Simulation summary

1. amorphous InGaZnO4 (cooled at 3 K/ps), mean spectrum of 8 random O atoms, defect-free, quenched sample 5, 1 eV broadening, energy scale calibrated to ZnO's measured peak: r2SCAN with half a core hole (remark: not checked against measurements; a learned potential made the glass) peak cross-section of the O K-edge absorption (1st of 2 peaks) 0.93 Mb, peak cross-section of the O K-edge absorption (2nd of 2 peaks) 0.93 Mb
2. a-In-Zn-O (cation ratio In:Zn = 2:1), O atom (neighbours Zn at 1.89 Å (which has 4 O), In at 2.12 Å (5 O), Zn at 2.13 Å (5 O), In at 2.32 Å (6 O)), defect-free, melt-quenched sample 7, broadened by 1 eV, energy scale aligned to the experimental peak of ZnO: r2SCAN with a full core hole (remark: not checked against measurements; a learned potential made the glass) peak cross-section of the O K-edge absorption (1st of 3 peaks) 1.16 Mb, peak cross-section of the O K-edge absorption (2nd of 3 peaks) 0.92 Mb, peak cross-section of the O K-edge absorption (3rd of 3 peaks) 0.40 Mb
3. a-Ga-Zn-O (cation ratio Ga:Zn = 1:2), O atom (neighbours Ga at 1.84 Å (which has 4 O), Zn at 1.89 Å (4 O), Ga at 1.90 Å (4 O); 2.04 Å from the defect) at an O vacancy (charge +2; the missing O was bonded to 1 Ga and 2 Zn; nearest metals Zn at 1.9 Å, Ga at 2.2 Å, Zn at 2.6 Å, Ga at 3.2 Å and Ga at 3.9 Å), spectrum broadened by 1 eV, photon energies calibrated using the experimental ZnO peak: LAK with a full core hole on r2SCAN geometries (remark: not checked against measurements; a learned potential made the glass; includes a lasting rearrangement of the glass) peak cross-section of the O K-edge absorption (1st of 3 peaks) 1.12 Mb, peak cross-section of the O K-edge absorption (2nd of 3 peaks) 0.38 Mb, peak cross-section of the O K-edge absorption (3rd of 3 peaks) 0.39 Mb
4. a-InGaZnO (In:Ga:Zn = 1:3:6), mean spectrum of 8 random O atoms, defect-free, melt-quenched sample 8, broadened by 1 eV, energy scale aligned to the experimental peak of ZnO: r2SCAN with a full core hole (remark: not checked against measurements; a learned potential made the glass) peak cross-section of the O K-edge absorption (the only peak) 1.01 Mb
5. a-InGaZnO (In:Ga:Zn = 3:2:1), O atom (neighbours Ga at 1.84 Å (which has 4 O), Zn at 2.11 Å (5 O), In at 2.18 Å (6 O), In at 2.20 Å (6 O)), defect-free, melt-quenched sample 5, broadened by 1 eV, energy scale aligned to the experimental peak of ZnO: r2SCAN with half a core hole (remark: not checked against measurements; a learned potential made the glass) peak cross-section of the O K-edge absorption (1st of 3 peaks) 1.25 Mb, peak cross-section of the O K-edge absorption (2nd of 3 peaks) 0.82 Mb, peak cross-section of the O K-edge absorption (3rd of 3 peaks) 0.36 Mb